First-principles data

Crystal & Symmetry & System & Method & Remark & Result \\
\hline
RuO$_{2}$ (ruthenium oxide) & No. 136 & (101) cleavage, tetragonal rutile structure, split between adjacent oxygen planes spaced 0.99 Å apart & RPBE on rescaled r²SCAN geometries & not checked against measurements; alternating moments, which are left out, would lower it & rigid W$_{sep}$ (both faces together, unrelaxed) 2.69 J/m2; peak cohesive stress in unrelaxed cleavage, approximated by the stress at r2SCAN's peak-stress opening 30.2 GPa \\
TiO2 & P42/mnm & cleavage on the (001) plane, rutile-type structure, cut between atomic planes 1.48 Å apart, with Ti and O outermost on both sides & PBEsol on rescaled r²SCAN geometries & not checked against measurements & rigid W$_{sep}$ (both faces together, unrelaxed) 5.13 J/m2; peak cohesive stress in unrelaxed cleavage, approximated by the stress at r2SCAN's peak-stress opening 38.8 GPa \\
SiC (carborundum) & No. 186 & (01-12) cleavage, 4H polytype, a corrugated cut whose sides interlock by 0.10 Å, with C outermost on one side and Si on the other & PBEsol on rescaled r²SCAN geometries & not checked against measurements; may be of another magnetic state; may depend on the slab's thickness & rigid W$_{sep}$ (both faces together, unrelaxed) 8.82 J/m2 \\
ZrSi$_{2}$ (zirconium disilicide) & No. 63 & (100) cleavage, C49 structure, axes c < a < b, cut through an atomic plane whose atoms are split between the two faces, 1 Zr + 1 Si per cell outermost on one face and 1 Zr + 3 Si per cell on the other & RPBE on rescaled r²SCAN geometries & not checked against measurements; this cut was chosen for its relaxed work, and a flat one may break fewer bonds & rigid W$_{sep}$ (both faces together, unrelaxed) 3.74 J/m2; peak cohesive stress in unrelaxed cleavage, approximated by the stress at r2SCAN's peak-stress opening 23.3 GPa \\
LiNbO$_{3}$ (LN) & No. 161 & (10-10) cleavage, LiNbO3-type structure, a corrugated cut whose sides interlock by 0.24 Å, with O outermost on one side and Li and O on the other & PBEsol on rescaled r²SCAN geometries & not checked against measurements; a lower magnetic state may have been missed; may depend on the slab's thickness & rigid W$_{sep}$ (both faces together, unrelaxed) 5.25 J/m2 \\
SrF$_{2}$ (strontium difluoride) & No. 225 & (211) cleavage, fluorite phase, cleavage across a 1.18 Å interlayer gap, exposing strontium and fluorine on each face & DFT-r2SCAN & not checked against measurements & rigid W$_{sep}$ (both faces together, unrelaxed) 2.42 J/m2; maximum traction under rigid separation 12.0 GPa; opening displacement at peak traction 0.68 Å; ideal work of separation per severed bond (no relaxation) 0.39 eV \\